Simulation summary

formula & symmetry & method & result \\
\hline
ScCu4Ga2 & R-3m & r²SCAN & density of states at the Fermi level 0.52 per eV per atom \\
KCd$_{2}$P$_{3}$O$_{10}$ & #11 & r²SCAN & electron density-of-states effective mass 0.49 m_0; 300 K effective density of conduction-band states N$_{C}$ 8.5e+18 cm⁻³; CB1–CB2 separation 0.80 eV; hole effective mass m$_{h}$* 8.9 m_0; density of states effective mass of holes 12 m_0; hole effective density of states (Nv) at 300 K 1.1e+21 cm⁻³ \\
ordered PtTe$_{1.5}$Se$_{0.5}$ & #12 & r2SCAN+rVV10 & stiffness matrix element C$_{46}$ 3.7 GPa \\
As1 Ba4 Bi1 Br2 & P2/m & r2SCAN+rVV10 & hole effective mass along the b axis 0.40 m_0; hole effective mass along [101] 2.4 m_0 \\
Zr$_{4}$SiC$_{2}$Sb & #187 & r²SCAN & Sb NQCC (absolute value) 310 MHz; max. NQR freq. (Sb) 93.0 MHz \\
Sr$_{2}$Au$_{3}$In$_{2}$ & #63 & r²SCAN & E$_{form}$ -0.71 eV per atom \\
ordered MnSb$_{0.5}$As$_{0.5}$ & #187 & r²SCAN & CIELAB lightness L* 77; CIELAB a* 4; CIELAB b* (+ yellow, − blue) 5; CIELAB chroma C* 7 \\
Y$_{2}$ZnS$_{4}$ & #227 & r²SCAN & volume per atom 23.6 Å³ per atom \\
CaZrP & #129 & r²SCAN & d$_{NN}$(Zr–P) 2.84 angstrom; d$_{NN}$(Ca–P) 3.03 angstrom \\
BaCu$_{2}$Ga$_{3}$ & #191 & r²SCAN & Ba 5d partial density of states at the Fermi level per eV per Ba atom 0.38; Cu 3d partial density of states at the Fermi level per eV per Cu atom 0.098; Ga 4s partial density of states at the Fermi level per eV per Ga atom 0.054; Ga 4p partial density of states at the Fermi level per eV per Ga atom 0.35 \\
MgAu$_{6}$Zn$_{8}$ & #148 & r²SCAN & E$_{form}$ -0.25 eV per atom \\
Zr$_{2}$NiIr & #31 & r²SCAN & density of states at the Fermi level 0.84 per eV per atom \\
PdZn5 & Cmmm & r²SCAN & stiffness matrix element C$_{44}$ 62.3 GPa; stiffness matrix element C$_{55}$ 72.5 GPa; stiffness matrix element C$_{66}$ 54.1 GPa \\
Y$_{2}$ScZnC & #123 & r²SCAN & Im ε$_{inter}$ at ħω = 3 eV 12; Im ε$_{inter}$ at ħω = 5 eV 5.8 \\
BaLuAgSe3 & Cmcm & r2SCAN+rVV10 & m$_{h}$* along a 0.35 m_0; m*$_{h}$,∥c 0.90 m_0; hole effective mass along the b axis 1.2 m_0 \\
K$_{2}$SnI$_{2}$Cl$_{2}$ & #12 & r2SCAN+rVV10 shifted to the HSE06 gap & threshold energy for direct absorption of 1 per micrometer 3.08 eV; calculated offset of the absorption onset above the band gap 0.16 eV; threshold energy for direct absorption of 10 per micrometer 3.66 eV; optical absorption coefficient for vertical transitions at a wavelength of 589 nm 0.00 per μm; ideal solar cell efficiency for a 0.5 μm thick absorber with direct absorption only 3.4 % \\
La8Rh3IrAu4 & R-3m & r²SCAN & CIELAB lightness L* 78; CIELAB a* 7; CIELAB b* (+ yellow, − blue) 9; CIELAB chroma C* 12 \\
Sc$_{3}$Fe$_{2}$Zn & #123 & r²SCAN & occupation n_3d per Sc atom 2.0; scandium 3d band centre (filled states only, Fermi level at zero) -1.59 eV; occupation n_3d per Fe atom 6.8; iron 3d band centre (filled states only, Fermi level at zero) -2.36 eV; occupation n_3d per Zn atom 9.9; zinc 3d band centre (filled states only, Fermi level at zero) -7.13 eV \\
KNaAg2Se2 & P-3m1 & r2SCAN+rVV10 shifted to the HSE06 gap & ordinary index n$_{o}$ at 589 nm (E ⊥ c) 2.83; n (E ∥ c, λ = 589 nm) 2.39 \\
Na3In2GaO6 & C2/m & r²SCAN & energy offset between the first and second valence bands 0.00 eV \\
Ca$_{3}$Ru$_{2}$Ge$_{4}$ & #12 & r²SCAN & stiffness matrix element C$_{44}$ 32.4 GPa; stiffness matrix element C$_{55}$ 45.6 GPa; stiffness matrix element C$_{66}$ 48.6 GPa; stiffness matrix element C$_{15}$ 12.7 GPa; stiffness matrix element C$_{25}$ -11.4 GPa; stiffness matrix element C$_{35}$ -19.1 GPa \\
RbK3Ag2Sb2 & Pm & r2SCAN+rVV10 & occupation n_4p per Rb atom 6.0; centre of gravity of the occupied Rb 4p states with respect to the top of the valence band -11.79 eV; occupation n_3p per K atom 6.0; centre of gravity of the occupied K 3p states with respect to the top of the valence band -14.59 eV; occupation n_4d per Ag atom 9.9; centre of gravity of the occupied Ag 4d states with respect to the top of the valence band -3.90 eV \\
ZrCu$_{2}$Zn$_{9}$ & #141 & r²SCAN & reflectivity for light of wavelength 450 nm 55 %; reflectivity for light of wavelength 550 nm 57 %; reflectivity for light of wavelength 633 nm 59 %; reflectivity for light of wavelength 650 nm 59 % \\
Ba$_{2}$Zn$_{2}$Sb$_{2}$O & #194 & r2SCAN+rVV10 & occupation n_5p per Ba atom 5.9; centre of gravity of the occupied Ba 5p states with respect to the top of the valence band -13.16 eV; occupation n_3d per Zn atom 10; centre of gravity of the occupied Zn 3d states with respect to the top of the valence band -7.16 eV; occupation n_5s per Sb atom 1.8; centre of gravity of the occupied Sb 5s states with respect to the top of the valence band -9.02 eV \\